Computed values

With HSE06 on r2SCAN+rVV10 geometries, we obtain for a freestanding HfO2 membrane with (001) faces and 6 cation layers, derived from the polar oIII polymorph (Pca2_1) (in-plane lattice biaxially strained by -1.5%, c is the polar axis, negative face decorated with H⁺ and positive face with OH⁻, each at 1 per 25 Å²) (remark: not checked against measurements; sensitive to the arrangement of H) a vacuum level at the polarization's positive face minus that at its negative face of -0.28 eV.

With PBEsol on r2SCAN+rVV10 geometries, we obtain for a freestanding Hf0.5Zr0.5O2 membrane with (101) faces and 8 cation layers, derived from the polar oIII polymorph (Pca2_1) (polar axis c, Hf and Zr in alternate planes, at -3% biaxial strain, with 1 × (OH⁻ added on the positive face and H⁺ added on the negative face) per 35 Å² cell) (remark: not checked against measurements; sensitive to the arrangement of H) a vacuum level at the polarization's positive face minus that at its negative face of -0.02 eV.